DFT results

r²SCAN run on layered perovskite K2MgF4 finished: formation energy = -3.40 eV/atom
HSE run on Mg6TiO8 (Fm-3m) finished: formation energy = -2.87 eV/atom
r²SCAN run on Li3CuB3O7 (P-1) finished: formation energy = -2.28 eV/atom
r²SCAN run on Zr2Ni12P7 (P-6) finished: formation energy = -0.78 eV/atom
r²SCAN run on Ga4GeO7 (Pmn21) finished: formation energy = -1.82 eV/atom
r²SCAN run on La2Co2Rh3B4 (Fmmm) finished: formation energy = -0.61 eV/atom
r²SCAN run on BaSb2Se4 (P21/c) finished: formation energy = -0.94 eV/atom
r2SCAN+U run on Sr16V12O39 (P1) finished: formation energy = -2.97 eV/atom
r²SCAN run on FeCoAs4 (P2/m) finished: formation energy = -0.21 eV/atom
r²SCAN run on GaRuO4 (Cmmm) finished: formation energy = -1.45 eV/atom
r2SCAN+rVV10 run on SrZrGeO5 (C2/c) finished: formation energy = -3.04 eV/atom
r²SCAN run on YScS2 (R-3m) finished: formation energy = -2.18 eV/atom
r2SCAN+rVV10 run on lithium calcium silicate (I-42m) finished: formation energy = -2.95 eV/atom
r²SCAN run on Li2ThN2 (P-3m1) finished: formation energy = -1.21 eV/atom
r²SCAN run on Sc2WC2 (C2/c) finished: formation energy = -0.57 eV/atom
r²SCAN run on Ca3Mo2O7 (Cmc21) finished: formation energy = -2.70 eV/atom